First-principles data

r2SCAN predicts that Zr3Ni2Si3 (Cmcm, #63) has a formation energy of -0.95 eV/atom.
r2SCAN gives AgGaCr2O8·2H2O (P-1, #2) an electrons per atom (filled shells, Cr 3d) of 3.9, a band centre from the valence band top (filled shells, Cr 3d) of -4.77 eV, an electrons per atom (filled shells, O 2p) of 4.8, a band centre from the valence band top (filled shells, O 2p) of -3.61 eV, an electrons per atom (filled shells, H 1s) of 0.3 and a band centre from the valence band top (filled shells, H 1s) of -8.46 eV.
r2SCAN gives Mg3AuZn2 (Cmmm, #65) a formation energy of -0.26 eV/atom.
r2SCAN gives PtP2 (Pnnm, #58) an electron effective mass of 0.31 m_e.
r2SCAN+U predicts that orthorhombic La4Ni3O10 (Cmce, #64) has a states at the Fermi level of 0.11 per eV per atom.
r2SCAN gives K2EuNb6Cl18 (R-3) a magnetisation of 0.12 T.
r2SCAN+U shifted to the HSE06 gap predicts that CoScO3 (Pnma, #62) has a refractive index at 589 nm (along a) of 2.51, a refractive index at 589 nm (along b) of 2.46 and a refractive index at 589 nm (along c) of 2.45.
r2SCAN+U gives Rb2AgPuBr6 (P2_1/c, #14) a magnetic moment of 0.50 μB/atom.